DFT results

An In atom (bonded to 5 O; 3.65 Å from the defect) at interstitial H (charge -1; as H on metal; nearest metals Zn at 1.6 Å, In at 2.3 Å, In at 2.6 Å, Ga at 3.4 Å and In at 3.6 Å) in non-crystalline In–Ga–Zn oxide with [In]:[Ga]:[Zn] = 2:2:1 was studied in HSE06 on r2SCAN geometries (remark: such values missed their lab check, which had only other elements; a learned potential made the glass; usually not the lowest form at this charge), where its quadrupole coupling C_Q of ¹¹⁵In equals -166 MHz.
Within rev-vdW-DF2//r2SCAN+rVV10, the ligand transfer O* + Hhfac → O-H* + hfac*, which hands hfac to a top Zn atom (originally bonded to 3 O) on bare (10-10) face of hexagonal wurtzite ZnO (1.34 nm² supercell) (remark: not checked against measurements; a higher saddle may lie on the way; a lower path may exist; the saddle covers only a later part of the step; the saddle covers only part of the step; the saddle may be that of another motion) is found to have a reverse barrier of 0.21 eV.
Within LAK on r2SCAN geometries, an In atom (bonded to 5 O; 3.95 Å from the defect) at interstitial H (charge +1; as a hydroxyl; nearest metals Ga at 2.4 Å, Ga at 2.5 Å, Ga at 2.5 Å, Ga at 2.6 Å and Zn at 2.8 Å) in low-density amorphous InGaZnO4 (5.24 g/cm³) (remark: such values missed their lab check, which had only other elements; a learned potential made the glass) is found to have a quadrupole coupling C_Q of ¹¹⁵In of -196 MHz.
Within optB88-vdW//rev-vdW-DF2, the C2 adsorbate on the mixed molybdenum/nitrogen termination of beta-Mo2N(001) (remark: the same calculation in rev-vdW-DF2 missed its lab check) is found to have a formation energy (against CH4(g) and H2(g)) of 2.67 eV.
A surface O atom (bonded to 2 H and Hf; donating an H bond to Cl; 0.2 Å above the adsorbate-free surface's top heavy atom) beside intact adsorbed BCl3 on hydroxylated m-HfO2(-111) with terminal and bridging OH coverages of 2.3 and 2.3 nm⁻² (0.76 nm⁻² coverage) was studied in r2SCAN ΔSCF on r2SCAN+rVV10 geometries (remark: its lab check passed, but had no case like this; a bond of the surface opens), where its core-level O 1s binding energy (from the vacuum level of the adsorbate-free surface, calibrated to one measured line) equals 539.38 eV, its core-level O 1s binding-energy shift (relative to the substrate's own line) equals 4.18 eV, its initial-state part of the O 1s shift (relative to the substrate's own line) equals 2.16 eV and its final-state (screening) part of the O 1s shift (relative to the substrate's own line) equals 2.02 eV.
Within PBEsol on HSE06 geometries, a vacancy of C next to a vacancy of Si in 4H-SiC (P63mc) (4H polytype, charge 0, spin 1, on the hexagonal site of Si and the quasi-cubic site of C, about Cs symmetry, nucleus: Si with 4 C at 1.83 to 1.90 Å, 1.83 Å from the atom with the most spin, mean of 2 alike) (remark: the ground state is unsure; the isotropic part lacks core polarization) is found to have an isotropic ²⁹Si hyperfine coupling a of 6.33 MHz and an axial ²⁹Si hyperfine coupling b (A∥ = a + 2b) of -0.34 MHz.
Within r2SCAN+rVV10, the reaction O-H* + Hf(NMe2)4 → O-Hf(NMe2)3* + HNMe2 (Hf(NMe2)4 = tetrakis(dimethylamido)hafnium) at a full inhibitor layer of butylphosphonic acid (bound by BuPO3H2 + OH* → PC4H10O3* + H2O; 4.5 per nm²), less one molecule per cell, on hydroxylated monoclinic ZrO2(-111), with 4.5 bridging OH per nm² (1.33 nm² cell) (remark: an unconfirmed saddle; the reference layer relaxed to a lower form) is found to have a Bader charge of the reacting O atom at the transition state of -1.28 e, a Bader charge of the reacting H atom at the transition state of 0.57 e, a Bader charge of the reacting Hf atom at the transition state of 2.40 e and a Bader charge of the reacting N atom at the transition state of -1.24 e.
The reaction C2H5O* → C2H4 + OH* at a full inhibitor layer of ethanol (bound by EtOH + OH* → C2H5O* + H2O; 5.6 per nm²) on Cu2O(100) with 5.6 bridging OH per nm² (a model of copper's native oxide) (1.43 nm² cell) was studied in transition-state theory on optB88-vdW//r2SCAN+rVV10 (remark: r2SCAN+rVV10 missed its lab check on layers' densities and losses), where its Arrhenius activation energy of the forward reaction (250 °C) equals 2.34 eV, its log10 of the rate constant of the forward reaction in s⁻¹ (250 °C) equals -9.0, its log10 of the reverse rate constant in s⁻¹ (250 °C) equals -6.0, its Arrhenius activation energy of desorption of the gaseous product (250 °C) equals 0.24 eV and its log10 of the rate constant of desorption of the gaseous product in s⁻¹ (250 °C) equals 12.7.
Within DD-PBE0 on HSE06 geometries, a Si-site vacancy in beta-Si3N4 (P6_3/m, hexagonal) (charge -1, spin 1/2, about C1 symmetry, nucleus: Si with 4 N at 1.73 to 1.74 Å, 3.92 Å from the atom with the most spin) (remark: the isotropic part lacks core polarization) is found to have an isotropic ²⁹Si hyperfine coupling a of 2.60 MHz and an axial ²⁹Si hyperfine coupling b (A∥ = a + 2b) of -0.51 MHz.
Within rev-vdW-DF2, CH3I* → CH3* + I* on the Si-terminated NbSi2(10-12) surface (remark: not checked against measurements) is found to have a reaction energy (each species adsorbed separately) of -1.75 eV.
Within HSE06+rVV10 on r2SCAN+rVV10 geometries, a single Al adatom on suspended single-layer 1H-MoS2 in which one vertical S pair is replaced by O (relaxed adsorbed position, 81 atoms per periodic cell of the sheet) (remark: the spin state depends on the k-mesh) is found to have a highest filled level relative to the vacuum (on the atom's side) of -4.64 eV and a lowest empty level relative to the vacuum (on the atom's side) of -4.26 eV.
Within r2SCAN with half a core hole, an O atom (neighbours Ga at 2.05 Å (which has 5 O), Zn at 2.05 Å (4 O), In at 2.11 Å (5 O), In at 2.12 Å (5 O)) in amorphous In-Ga-Zn oxide (In:Ga:Zn = 3:1:1) (defect-free, quenched sample 3, 1 eV broadening, energy scale calibrated to ZnO's measured peak) (remark: such values missed their lab check; a learned potential made the glass) is found to have an onset of the O K-edge absorption (where the cross-section reaches 0.25 Mb) of 531.91 eV, a centroid of the O K-edge absorption (over 528 to 548 eV) of 538.75 eV, a peak energy of the O K-edge absorption (1st of 3 peaks) of 535.0 eV, a peak energy of the O K-edge absorption (2nd of 3 peaks) of 538.6 eV and a peak energy of the O K-edge absorption (3rd of 3 peaks) of 544.3 eV.
Within B3LYP-D4/C-PCM, the first transition state in the aqueous cleavage of the Sc-N bond of Sc(OH)2(H2O)-NHSc(OH)2(H2O) (a cluster model of ScN) by H2O2 (keeping its O-O bond) (3 further explicit waters, etchant at 1 mol/L, a path on which the metal first binds the new group; at this point: Sc-O forms) is found to have a Sc-N distance (bond to the leaving group) of 2.209 Å, a magnitude of the imaginary frequency of 83 cm-1, a Sc-O distance (forming bond) of 3.218 Å and an angle between the forming bond and the bond to the leaving group of 98 degrees.
perovskite (SrTiO3)_8 containing 7 substitutional Sn at Ti positions (1 SQS cell, unstressed, sp. gr. P-1, apc ≤ bpc ≤ cpc, monodomain, 0 K, const. strain) was studied in r2SCAN+rVV10 with PBEsol's Born charges and ε∞ (remark: this method missed its lab check; omits the quantum motion that keeps real SrTiO3 non-polar), where its mean static permittivity equals 20.5, its static permittivity along a equals 20.6, its static permittivity along b equals 20.8 and its static permittivity along c equals 20.2.
Within HSE06 ΔSCF on r2SCAN+rVV10 geometries, a surface O atom (bonded to 2 Si, and to Ru of the adsorbate; 1.8 Å below the adsorbate-free surface's top heavy atom) beside intact adsorbed RuO4 on dried a-SiO2 with strained, exposed Si atoms and 1.4 free OH groups per nm² (0.69 nm⁻² coverage) (remark: its lab check passed, but had no case like this; one small patch, and a learned potential made the glass; the surface is metastable, as it has a lower form) is found to have a core-level O 1s binding energy (from the vacuum level of the adsorbate-free surface, calibrated to one measured line) of 537.49 eV and a core-level O 1s binding-energy shift (relative to the substrate's own line) of -0.67 eV.
a wurtzite AlN(0001) thin-film capacitor with its top and bottom Nb(110) electrodes shorted together (8 cation planes thick, bcc Nb strained to fit the film, abrupt single-domain model, planes counted from the interface that the polarization points away from) was studied in r2SCAN+rVV10 (remark: not checked against measurements), where its mean cation Bader charge in cation plane 7 equals 2.40 e and its mean cation Bader charge in cation plane 8 equals 1.83 e.